Calculated properties

GGA-PBEsol gives hexagonal Mg₂PtSi in #194 (on the lattice of Mg2PtAl) a resistivity from phonons at 300 K (in the basal plane) of 11.72 μΩ cm, a resistivity from phonons at 300 K (along c) of 75.36 μΩ cm, an electron-phonon coupling constant λ of 0.293 and an electrons' mean free path at 300 K of 13.61 nm.
MS-PBEl gives hexagonal AlB₂ in #191 a volume of 9 Å³ per atom.